First-principles data

## RbGd3N2F4 (P-3m1, No. 164)
r2SCAN+rVV10 results
energy of formation: -3.00 eV per atom

## CsNaTe3 (Cmc21), no spin
r2SCAN+rVV10 results
energy of formation: -0.74 eV per atom

## As2TeSe2 (C2, No. 5)
r2SCAN+D4 results
energy of formation: -0.05 eV per atom

## K2SrI4 (Imma, No. 74)
r2SCAN+rVV10 results
energy of formation: -1.75 eV per atom

## MoTeSe (P3m1)
r2SCAN+rVV10 results
energy of formation: -0.50 eV per atom

## NaTlHg2F6 (Pmc21, No. 26)
r2SCAN+rVV10 results
energy of formation: -1.94 eV per atom

## Co3TeO6 (R3, No. 146)
r2SCAN+U+rVV10 results
energy of formation: -1.28 eV per atom

## KTeO3 (Fm-3m)
r2SCAN+rVV10 results
energy of formation: -1.42 eV per atom

## CrNbO4 (Cmcm, No. 63)
r2SCAN+U results
energy of formation: -2.73 eV per atom

## KRuO3 (R-3c, No. 167)
r2SCAN+rVV10 results
energy of formation: -1.43 eV per atom

## Li3LaI6 (Amm2, No. 38)
r2SCAN+rVV10 results
energy of formation: -1.47 eV per atom

## VB2N2 (P63/mmc, No. 194)
DFT (r2SCAN) results
energy of formation: -0.51 eV per atom

## Fe6As2P (Amm2)
DFT (r2SCAN) results
energy of formation: -0.10 eV per atom

## Mn(NH3)2Cl2 (C2/m)
r2SCAN+rVV10 results
energy of formation: -0.81 eV per atom
expt.: Mn(NH3)2Cl2 (Cmmm): formation enthalpy = -175.9 kcal/mol (298 K)

## Mn2Pt3O8 (C2/m, No. 12)
r2SCAN+U+rVV10 results
energy of formation: -1.11 eV per atom

## Sr2PI (R-3m, No. 166)
DFT (r2SCAN) results
energy of formation: -1.68 eV per atom

## Li2FeF4 (P41)
r2SCAN+U results
energy of formation: -2.88 eV per atom

## Mn2VO4 (C2/m)
DFT (r2SCAN) results
energy of formation: -2.19 eV per atom

## Cu2ZnGeSe4 (Pc)
DFT (r2SCAN) results
energy of formation: -0.43 eV per atom

## Li2ReCl6 (C2/m, No. 12)
r2SCAN+rVV10 results
energy of formation: -1.35 eV per atom

## Gd2NCl2 (P3m1, No. 156)
r2SCAN+rVV10 results
energy of formation: -2.24 eV per atom

## W2IrC (P-6m2)
DFT-PBE results
energy of formation: -0.17 eV per atom

## La2LuSi2 (P4/mbm, No. 127)
DFT (r2SCAN) results
energy of formation: -0.75 eV per atom

## PbSnO3 (R3c, No. 161)
DFT (r2SCAN) results
energy of formation: -1.58 eV per atom